{"compound": "an O vacancy near the interface of amorphous HfO2 on amorphous SiO2", "system": "1.5 Å into the amorphous SiO2 from interface 1", "method": "DFT (r2SCAN)", "remark": "one site in one model; the same calculation in HSE06 missed its lab check", "+2/0 CTL referenced to the VBM of amorphous HfO2 [eV]": 2.64}